Compound & Symmetry & Method & Result \\
\hline
intermetallic Nb$_{2}$Mn$_{3}$Ga & P6$_{3}$/mmc & GGA-PBE & maximum local magnetic moment 1.38 μ_B; spontaneous magnetization 0.00 T; modulus of the electron spin polarization P(E$_{F}$) 0.0 %; FM stabilisation energy against the most favourable competing order -10 meV per magnetic atom \\
BaSc2OF6 & Cmmm & HSE & calculated electronic band gap 6.7 eV \\